DFT results

When Te<sub>2</sub>V (space group P6<sub>3</sub>mc, #186) is calculated with SOGGA11, the net magnetic moment μ is 0.08 μB/atom.

We ran PBEsol on Al<sub>3</sub>Co<sub>6</sub>Hf<sub>2</sub>Mo (space group P4/mmm, #123) (remark: doubtful) and found that its net magnetic moment μ is 0.36 μB/atom.

We ran HSE06 on Ca<sub>2</sub>CoO<sub>3</sub> (space group C2/m, #12) (remark: not the ground state) and found that its net magnetic moment μ is 0.00 μB/atom.

When AlFe<sub>2</sub>Ge (space group Fmm2, #42) is calculated with vdW-DF2, the net magnetic moment μ is 0.00 μB/atom.

We ran MS1 on Fe<sub>4</sub>MnNiPt<sub>4</sub> (space group P4mm, #99) and found that its net magnetic moment μ is 1.79 μB/atom.

We ran HSEsol on Co<sub>2</sub>Fe<sub>2</sub>MnPd (space group P4mm, #99) and found that its net magnetic moment μ is 2.48 μB/atom.

We ran HISS on Co<sub>6</sub>Cu<sub>2</sub>IrRu<sub>6</sub> (space group Cm, #8) (+1.6% uniaxial strain along [001]) (remark: not the ground state) and found that its net magnetic moment μ is 1.47 μB/atom.

We ran LDA+SOC on Fe<sub>2</sub>Si (space group P-3m1, #164) (+1.6% uniaxial strain along [0001], other dimensions held) and found that its net magnetic moment μ is 0.65 μB/atom.

When Pt7Ni4 (space group P-1) (+1% biaxial strain in the (010) plane) is calculated with r2SCAN, the net magnetic moment μ is 0.55 μB/atom.

We ran r2SCAN on namansilite (MnNaO<sub>6</sub>Si<sub>2</sub>) (spins ferromagnetic) and found that its net magnetic moment μ is 0.40 μB/atom.

We ran r2SCAN on MgHf2Ni9 (space group P4/mmm) (+1.6% biaxial strain in the (001) plane) and found that its net magnetic moment μ is 0.09 μB/atom.

We ran rev-vdW-DF2 on Ti3VS3Se5 (space group P3m1) and found that its net magnetic moment μ is 0.06 μB/atom.

We ran r²SCAN-L on CoTi<sub>2</sub> (space group I4/mmm, #139) (+1.2% uniaxial strain along [110]) and found that its net magnetic moment μ is 0.14 μB/atom.

We ran PBEsol on CrIr<sub>3</sub> (space group P6<sub>3</sub>/mmc, #194) (+2.25% uniaxial strain along [0001], other dimensions held) and found that its net magnetic moment μ is 0.15 μB/atom.

We ran HSE06 on CuINi<sub>2</sub>O<sub>6</sub> (space group R3, #146) and found that its net magnetic moment μ is 0.40 μB/atom.

We ran BLYP on AlMn<sub>3</sub>V<sub>2</sub> (space group P4/mmm, #123) (remark: doubtful) and found that its net magnetic moment μ is 0.38 μB/atom.

We ran PBEsol on Br<sub>3</sub>CsMn (space group Pm-3m, #221) and found that its net magnetic moment μ is 0.00 μB/atom.

We ran WC on Co<sub>3</sub>Mn<sub>2</sub>Si (space group P-3m1, #164) and found that its net magnetic moment μ is 1.50 μB/atom.

When Cu<sub>4</sub>LuO<sub>8</sub>Y (space group I-4, #82) is calculated with PBEsol, the net magnetic moment μ is 0.12 μB/atom.

We ran r2SCAN on Cu<sub>2</sub>MnS<sub>4</sub>Zr (space group Fmm2, #42) and found that its net magnetic moment μ is 0.00 μB/atom.

We ran PBEsol on FeGaO4 (space group I41md) (+0.8% biaxial strain in the (001) plane) and found that its net magnetic moment μ is 0.00 μB/atom.

When CuO<sub>6</sub>V<sub>2</sub> (space group P-1, #2) is calculated with SCAN, the net magnetic moment μ is 0.11 μB/atom.

When CoIrLaO<sub>6</sub> (space group P312, #149) (at 8 GPa) is calculated with optB88-vdW, the net magnetic moment μ is 0.25 μB/atom.

When Fe<sub>7</sub>Re<sub>6</sub> (space group R-3m, #166) is calculated with r2SCAN, the net magnetic moment μ is 1.03 μB/atom.

We ran r2SCAN on Ag<sub>5</sub>Co<sub>6</sub>Nb (space group Cmmm, #65) and found that its net magnetic moment μ is 0.86 μB/atom.

We ran HSE06 on hexagonal Co<sub>3</sub>N (-1.6% biaxial strain in the (10-10) plane) and found that its net magnetic moment μ is 1.00 μB/atom.

When Se<sub>4</sub>V<sub>3</sub> (space group P-1, #2) (+2.25% uniaxial strain along [100], other dimensions held) is calculated with PBEsol, the net magnetic moment μ is 0.00 μB/atom.

When Al<sub>3</sub>Pt<sub>2</sub>U (space group P6/mmm, #191) is calculated with r2SCAN (remark: not the ground state), the net magnetic moment μ is 0.41 μB/atom.

When BrCoLaNb<sub>2</sub>O<sub>7</sub> (space group P4/mmm, #123) (+1.5% biaxial strain in the (001) plane, other dimensions held) is calculated with r2SCAN, the net magnetic moment μ is 0.25 μB/atom.

We ran r²SCAN+SOC on B<sub>2</sub>Ba<sub>2</sub>CoO<sub>6</sub> (space group R-3m, #166) and found that its net magnetic moment μ is 0.27 μB/atom.

When Fe<sub>2</sub>MnNi (space group Fm-3m, #225) is calculated with rVV10, the net magnetic moment μ is 1.75 μB/atom.

When MnNb<sub>2</sub>Se<sub>4</sub> (space group C2/m, #12) (spins alternating (001) planes) is calculated with PBEsol, the net magnetic moment μ is 0.00 μB/atom.